## SrPd4As2 in Cmmm
r2SCAN results
Sr 4d partial density of states at the Fermi level per eV per Sr atom: 0.27
Pd 4d partial density of states at the Fermi level per eV per Pd atom: 0.32
As 4s partial density of states at the Fermi level per eV per As atom: 0.033
As 4p partial density of states at the Fermi level per eV per As atom: 0.43

## monoclinic SnCu3O4 in No. 8
r2SCAN results
single-crystal elastic constant C46: -10.0 GPa

## rhombohedral PtCo3Sc2 in No. 166
r2SCAN results
real relative permittivity (n² − k²) at 633 nm: -6.6
optical dielectric constant (imaginary part, 633 nm): 27

## tetragonal PdCrV2 in No. 123
r2SCAN results
interband ε2 averaged over 800–2500 nm: 43